Calculated properties

## monoclinic Na2Cd2PBi (Cm)
GGA-PBEsol results
reflectance at 589 nm: 39.12 %
refractive index at 589 nm: 3.612
extinction coefficient at 589 nm: 1.569
refractive index at 193 nm: 0.705
extinction coefficient at 193 nm: 1.960

## SnSbSe3 (R-3)
rev-vdW-DF2 results
reflectance at 589 nm: 45.77 %
refractive index at 589 nm: 4.248
extinction coefficient at 589 nm: 1.948
refractive index at 193 nm: 1.216
extinction coefficient at 193 nm: 2.169

## c-BN, chlorine-on-nitrogen substitution (Cl_N), 1 in 16
TASK results
reflectance at 589 nm: 13.90 %
refractive index at 589 nm: 1.764
extinction coefficient at 589 nm: 0.746
refractive index at 193 nm: 2.145
extinction coefficient at 193 nm: 0.093

## monoclinic ZnAl5 (P2/m)
LDA results
reflectance at 589 nm: 89.92 %
refractive index at 589 nm: 1.435
extinction coefficient at 589 nm: 7.140
refractive index at 193 nm: 0.118
extinction coefficient at 193 nm: 2.249

## tetragonal Ba2LiAg3Ge4 (P-4m2)
GGA-PBEsol results
reflectance at 589 nm: 53.47 %
refractive index at 589 nm: 1.567
extinction coefficient at 589 nm: 2.623
refractive index at 193 nm: 1.062
extinction coefficient at 193 nm: 1.695

## AlIn3Cu2 (Fmm2)
GGA-PBEsol results
reflectance at 589 nm: 81.17 %
refractive index at 589 nm: 2.182
extinction coefficient at 589 nm: 6.019
refractive index at 193 nm: 0.435
extinction coefficient at 193 nm: 1.985

## ZrW2MoSe3S5 (Pm)
rev-vdW-DF2 results
reflectance at 589 nm: 37.47 %
refractive index at 589 nm: 4.020
refractive index at 193 nm: 1.816
extinction coefficient at 193 nm: 2.211

## orthorhombic Ti3O4 (Fmmm)
r²SCAN results
reflectance at 589 nm: 80.89 %
refractive index at 589 nm: 0.608
refractive index at 193 nm: 2.176

## rhombohedral Y2AlCo3 (R-3m)
r²SCAN results
reflectance at 589 nm: 57.27 %
refractive index at 589 nm: 3.037
extinction coefficient at 589 nm: 3.483
refractive index at 193 nm: 1.317
extinction coefficient at 193 nm: 1.711

## HfTaAl4 (F-43m), Ti substituting for Hf, 1 in 4
r²SCAN results
reflectance at 589 nm: 53.86 %
refractive index at 589 nm: 4.014
extinction coefficient at 589 nm: 3.108
refractive index at 193 nm: 1.465
extinction coefficient at 193 nm: 2.646

## monoclinic Sr2AgB2S6 (C2/m)
r²SCAN results
reflectance at 589 nm: 10.12 %
refractive index at 589 nm: 1.866
extinction coefficient at 589 nm: 0.300
refractive index at 193 nm: 2.428
extinction coefficient at 193 nm: 1.299

## orthorhombic CaCuPtO4 (Imma), antimony-on-copper substitution (Sb_Cu), 1 in 4
GGA-PBEsol results
remark: doubtful: the moment doesn't fit the electron count, so bands are partly filled on this k-mesh
reflectance at 589 nm: 21.53 %
refractive index at 589 nm: 2.648
extinction coefficient at 589 nm: 0.436
refractive index at 193 nm: 1.985
extinction coefficient at 193 nm: 1.835

## rhombohedral Ag6AsPO8 (R3)
r²SCAN results
reflectance at 589 nm: 14.22 %
refractive index at 589 nm: 2.198
extinction coefficient at 589 nm: 0.147
refractive index at 193 nm: 1.949
extinction coefficient at 193 nm: 0.973

## orthorhombic HfZr2Pt3Al3 (Amm2)
GGA-PBEsol results
remark: doubtful: the cells may differ in a second way, such as a distortion that only some of them made, so their differences needn't come from the stated change
reflectance at 589 nm: 54.71 %
refractive index at 589 nm: 3.499
extinction coefficient at 589 nm: 3.265
refractive index at 193 nm: 1.603
extinction coefficient at 193 nm: 2.222

## rhombohedral Ta3Nb3Pt2 (R32)
r²SCAN results
reflectance at 589 nm: 61.92 %
refractive index at 589 nm: 4.055
extinction coefficient at 589 nm: 4.129
refractive index at 193 nm: 2.069
extinction coefficient at 193 nm: 2.447

## cubic CdO (Pm-3n), neutral cadmium vacancy defect (v_Cd), 24-atom cell
TASK results
reflectance at 589 nm: 2.782 %
refractive index at 589 nm: 1.376
extinction coefficient at 589 nm: 0.128
refractive index at 193 nm: 1.499
extinction coefficient at 193 nm: 0.270